At the DFT (r2SCAN) level, Ca6In5Bi (Cmmm) shows an average QTAIM atomic volume of Ca of 15.7 Å3, an average QTAIM atomic volume of In of 40.9 Å3 and an average QTAIM atomic volume of Bi of 46.9 Å3.
At the DFT (r2SCAN) level, ScHfAu6 (Pmm2) shows an average QTAIM atomic volume of Sc of 10.2 Å3, an average QTAIM atomic volume of Hf of 12.7 Å3 and an average QTAIM atomic volume of Au of 20.1 Å3.
At the r2SCAN+rVV10 level, Rb3ClF2 (Immm) shows an average QTAIM atomic volume of Rb of 27.1 Å3, an average QTAIM atomic volume of Cl of 38.7 Å3 and an average QTAIM atomic volume of F of 18.9 Å3.
At the DFT (r2SCAN) level, MgNiRh2 (P4/mmm) shows an average QTAIM atomic volume of Mg of 4.7 Å3, an average QTAIM atomic volume of Ni of 11.4 Å3 and an average QTAIM atomic volume of Rh of 18.6 Å3.
According to r2SCAN+rVV10, KCdAsBr6 (P312) has an average QTAIM atomic volume of K of 22.0 Å3, an average QTAIM atomic volume of Cd of 16.9 Å3, an average QTAIM atomic volume of As of 15.9 Å3 and an average QTAIM atomic volume of Br of 39.1 Å3.
At the DFT (r2SCAN) level, CsPO2Cl2 (Pnma) shows an average QTAIM atomic volume of Cs of 37.4 Å3, an average QTAIM atomic volume of P of 4.5 Å3, an average QTAIM atomic volume of O of 20.1 Å3 and an average QTAIM atomic volume of Cl of 30.5 Å3.
At the r2SCAN+rVV10 level, FrK2As (Fm-3m) shows an average QTAIM atomic volume of Fr of 41.7 Å3, an average QTAIM atomic volume of K of 22.1 Å3 and an average QTAIM atomic volume of As of 56.3 Å3.
At the DFT (r2SCAN) level, Hf4C3S (R-3m) shows an average QTAIM atomic volume of Hf of 11.8 Å3, an average QTAIM atomic volume of C of 14.2 Å3 and an average QTAIM atomic volume of S of 20.8 Å3.
At the DFT (r2SCAN) level, AgHg2PO4 (Pbam) shows an average QTAIM atomic volume of Ag of 19.5 Å3, an average QTAIM atomic volume of Hg of 22.5 Å3, an average QTAIM atomic volume of P of 2.9 Å3 and an average QTAIM atomic volume of O of 14.5 Å3.
At the DFT (r2SCAN) level, TlGaTeO6 (P-31c) shows an average QTAIM atomic volume of Tl of 15.6 Å3, an average QTAIM atomic volume of Ga of 6.9 Å3, an average QTAIM atomic volume of Te of 8.5 Å3 and an average QTAIM atomic volume of O of 12.9 Å3.
At the DFT (r2SCAN) level, CuTaTe2 (P21/m) shows an average QTAIM atomic volume of Cu of 14.3 Å3, an average QTAIM atomic volume of Ta of 16.5 Å3 and an average QTAIM atomic volume of Te of 29.4 Å3.
According to r2SCAN+rVV10, Rb2SrCd2S4 (C2/m) has an average QTAIM atomic volume of Rb of 28.7 Å3, an average QTAIM atomic volume of Sr of 18.5 Å3, an average QTAIM atomic volume of Cd of 19.6 Å3 and an average QTAIM atomic volume of S of 34.2 Å3.
According to DFT (r2SCAN), MgAg14Al (Amm2) has an average QTAIM atomic volume of Mg of 6.0 Å3, an average QTAIM atomic volume of Ag of 18.2 Å3 and an average QTAIM atomic volume of Al of 14.5 Å3.
According to r2SCAN+rVV10, Sn3SbSe2 (Pnma) has an average QTAIM atomic volume of Sn of 24.8 Å3, an average QTAIM atomic volume of Sb of 32.4 Å3 and an average QTAIM atomic volume of Se of 30.6 Å3.
According to r2SCAN+rVV10, Rb2PbGeBr6 (P21/c) has an average QTAIM atomic volume of Rb of 29.0 Å3, an average QTAIM atomic volume of Pb of 24.8 Å3, an average QTAIM atomic volume of Ge of 17.4 Å3 and an average QTAIM atomic volume of Br of 40.4 Å3.
At the DFT (r2SCAN) level, SrMgSn3 (I-4m2) shows an average QTAIM atomic volume of Sr of 22.4 Å3, an average QTAIM atomic volume of Mg of 8.3 Å3 and an average QTAIM atomic volume of Sn of 39.4 Å3.
According to DFT (r2SCAN), BaAuGe3 (I4mm) has an average QTAIM atomic volume of Ba of 25.4 Å3, an average QTAIM atomic volume of Au of 25.4 Å3 and an average QTAIM atomic volume of Ge of 21.0 Å3.
At the DFT (r2SCAN) level, Ag7BiF12 (R-3) shows an average QTAIM atomic volume of Ag of 18.1 Å3, an average QTAIM atomic volume of Bi of 17.3 Å3 and an average QTAIM atomic volume of F of 13.7 Å3.
According to DFT (r2SCAN), Zr2NiAl (P-1) has an average QTAIM atomic volume of Zr of 16.8 Å3, an average QTAIM atomic volume of Ni of 20.6 Å3 and an average QTAIM atomic volume of Al of 17.3 Å3.
According to r2SCAN+U, Sr2CrRuO6 (C2/m) has an average QTAIM atomic volume of Sr of 15.2 Å3, an average QTAIM atomic volume of Cr of 7.2 Å3, an average QTAIM atomic volume of Ru of 9.5 Å3 and an average QTAIM atomic volume of O of 11.8 Å3.
At the DFT (r2SCAN) level, ordered LaIn0.75Ga0.25 (Pmm2) shows an average QTAIM atomic volume of La of 27.9 Å3, an average QTAIM atomic volume of In of 37.2 Å3 and an average QTAIM atomic volume of Ga of 32.8 Å3.
At the r2SCAN+rVV10 level, C10H16N4O9Pb (P-1) shows an average QTAIM atomic volume of N of 13.0 Å3, an average QTAIM atomic volume of H of 3.3 Å3, an average QTAIM atomic volume of Pb of 21.0 Å3, an average QTAIM atomic volume of C of 8.7 Å3 and an average QTAIM atomic volume of O of 17.6 Å3.
At the DFT (r2SCAN) level, V6FeRu5 (Immm) shows an average QTAIM atomic volume of V of 9.5 Å3, an average QTAIM atomic volume of Fe of 12.9 Å3 and an average QTAIM atomic volume of Ru of 17.8 Å3.
According to DFT (r2SCAN), CaNi4B4 (P42/n) has an average QTAIM atomic volume of Ca of 12.2 Å3, an average QTAIM atomic volume of Ni of 11.1 Å3 and an average QTAIM atomic volume of B of 9.2 Å3.
At the DFT (r2SCAN) level, BaAuO2 (P63/mmc) shows an average QTAIM atomic volume of Ba of 25.8 Å3, an average QTAIM atomic volume of Au of 34.8 Å3 and an average QTAIM atomic volume of O of 16.4 Å3.
According to DFT (r2SCAN), YbRhIn4 (Pmma) has an average QTAIM atomic volume of Yb of 18.7 Å3, an average QTAIM atomic volume of Rh of 21.3 Å3 and an average QTAIM atomic volume of In of 24.0 Å3.
At the DFT (r2SCAN) level, RbHgClF2 (P4/mmm) shows an average QTAIM atomic volume of Rb of 27.9 Å3, an average QTAIM atomic volume of Hg of 18.3 Å3, an average QTAIM atomic volume of Cl of 28.0 Å3 and an average QTAIM atomic volume of F of 17.9 Å3.
According to r2SCAN+rVV10, SO3 (P21/c) has an average QTAIM atomic volume of S of 4.2 Å3 and an average QTAIM atomic volume of O of 15.5 Å3.
According to DFT (r2SCAN), La2TiP2N6 (R-3m) has an average QTAIM atomic volume of La of 19.1 Å3, an average QTAIM atomic volume of Ti of 7.1 Å3, an average QTAIM atomic volume of P of 5.2 Å3 and an average QTAIM atomic volume of N of 14.0 Å3.
At the DFT (r2SCAN) level, LaRh2Zn4 (P42/mnm) shows an average QTAIM atomic volume of La of 20.8 Å3, an average QTAIM atomic volume of Rh of 20.9 Å3 and an average QTAIM atomic volume of Zn of 14.0 Å3.
At the DFT (r2SCAN) level, Sr3Pd2 (P4/mbm) shows an average QTAIM atomic volume of Sr of 24.8 Å3 and an average QTAIM atomic volume of Pd of 38.0 Å3.
At the DFT (r2SCAN) level, GaAs shows an average QTAIM atomic volume of Ga of 16.7 Å3 and an average QTAIM atomic volume of As of 28.8 Å3.